Computed values

When KCrH4 in P-1 is calculated with r2SCAN, the distance to the next valence band of its spin is 0.00 eV.
When Eu2Be2GeO7 in P-421m is calculated with r2SCAN, the distance to the next valence band of its spin is 0.00 eV.
We ran r²SCAN+rVV10 on PuIn2KBr6 in R3, no. 146 and found that its distance to the next valence band of its spin is 0.15 eV and its distance to the valence top of the other spin is 0.66 eV.
We ran r²SCAN+rVV10 on EuNaCs2Br6 in Fm-3m, no. 225 and found that its distance to the next valence band of its spin is 0.00 eV.
We ran r2SCAN on Gd3ZnAlS7 in P63 and found that its distance to the next valence band of its spin is 0.00 eV.
We ran r2SCAN on V4ZrS8 in P63/mmc, no. 194 and found that its distance to the next valence band of its spin is 0.00 eV.
We ran r²SCAN+U on V2CaO4 in P1, no. 1 and found that its distance to the next valence band of its spin is 0.07 eV.
We ran r²SCAN+U on CsTl2UCl6 in R3 and found that its distance to the next valence band of its spin is 0.00 eV and its distance to the valence top of the other spin is 2.44 eV.
When InMnLaS3 in P21/m, no. 11 is calculated with r²SCAN+rVV10, the distance to the next valence band of its spin is 0.29 eV.
When brownmillerite-type GaFeCa2O5 is calculated with r²SCAN+U, the distance to the next valence band of its spin is 0.00 eV.
When C4H4CuN4O6 in Pmna, no. 53 is calculated with r²SCAN+rVV10, the distance to the next valence band of its spin is 0.00 eV.
We ran r²SCAN+rVV10 on CuNaCl3 in P-1, no. 2 and found that its distance to the next valence band of its spin is 0.12 eV.
We ran r2SCAN on LaGdCu2O2Te2 in P4mm and found that its distance to the next valence band of its spin is 0.00 eV.
When HfMn2Ba3O9 in P63/mmc, no. 194 is calculated with r²SCAN+U, the distance to the next valence band of its spin is 0.00 eV.
When PtNi2Li2O6 in C2/m, no. 12 is calculated with r²SCAN+U, the distance to the next valence band of its spin is 0.29 eV.
When TiMnMg30O32 in P4/mmm, no. 123 is calculated with r²SCAN+U, the distance to the next valence band of its spin is 0.00 eV and the distance to the valence top of the other spin is 2.11 eV.
We ran r2SCAN on EuLiBS3 in Pnma, no. 62 and found that its distance to the next valence band of its spin is 0.00 eV and its distance to the valence top of the other spin is 2.07 eV.
We ran r²SCAN+U on FeCaSi4O10 in P4/ncc, no. 130 and found that its distance to the next valence band of its spin is 0.00 eV and its distance to the valence top of the other spin is 0.31 eV.
We ran r²SCAN+rVV10 on Np2CeNa3Se6 in C2/m, no. 12 and found that its distance to the next valence band of its spin is 0.11 eV and its distance to the valence top of the other spin is 1.76 eV.
When NpAg2Rb3Br9 in P-3m1, no. 164 is calculated with r²SCAN+rVV10, the distance to the next valence band of its spin is 0.00 eV.
We ran r2SCAN on Pu2BaK2O7 in I4/mmm, no. 139 and found that its distance to the next valence band of its spin is 0.28 eV.
We ran r²SCAN+U+rVV10 on NiCeCl6 in P-31m, no. 162 and found that its distance to the next valence band of its spin is 0.00 eV.
When PdNa6Cl8 in Fm-3m, no. 225 is calculated with r2SCAN, the distance to the next valence band of its spin is 0.04 eV.
When FrCmCl4 in P-1, no. 2 is calculated with r²SCAN+rVV10, the distance to the next valence band of its spin is 0.01 eV.